HSE06 run on Cr2MnO8 [#147] finished: maximum magnitude of the atomic-sphere moment μ(Mn) = 2.55 μB
HSE06 run on MnRaF4 [#36] finished: maximum magnitude of the atomic-sphere moment μ(Mn) = 4.21 μB
HSE06 run on Sr2C2O6Cl [#12] finished: maximum magnitude of the atomic-sphere moment μ(O) = 0.13 μB
HSE06 run on NiHg2Cs2Br8 [#2] finished: maximum magnitude of the atomic-sphere moment μ(Ni) = 1.66 μB